Calculated properties

[ωB97X-D3(BJ)] intermediate of the gas-phase reaction Ru(C2H5)Cp(CO)2 + SiH3OH → Ru(OSiH3)Cp(CO)2 + C2H6, singlet, in which the incoming O or N is bound to a CO's carbon; second reactant: a molecular model of a lone silanol, in its smallest model; surface modeled: silica: d(H–C) for the bond formed by the reaction = 1.15 Å, MBO of the H–C bond that forms in the reaction = 0.78
[ωB97X-D3(BJ)] AlH(CH3)(NH2) + NH3 → AlH(NH2)2 + CH4 protolysis transition state in the gas phase, singlet-state reaction: length of the developing hydrogen–carbon bond = 1.43 Å, Mayer bond order of the forming H-C bond = 0.42
[ωB97X-D3(BJ)] gas-phase adduct of Sn(CH3)3(OH) with H2O preceding protonolysis to Sn(CH3)2(OH)2 and CH4, spin-zero state: d(H–C) for the bond formed by the reaction = 3.35 Å, MBO of the H–C bond that forms in the reaction = 0.00
[ωB97X-D3(BJ)] product complex of the gas-phase protolysis RuCp2 + PH3 → Ru(PH2)Cp + CpH, spin-zero state: d(H–C) for the bond formed by the reaction = 1.10 Å, MBO of the H–C bond that forms in the reaction = 0.94
[ωB97X-D3(BJ)] AlH(CH3)2 + HBr → AlH(CH3)Br + CH4 protolysis transition state in the gas phase, singlet-state reaction: length of the developing hydrogen–carbon bond = 1.72 Å, Mayer bond order of the forming H-C bond = 0.18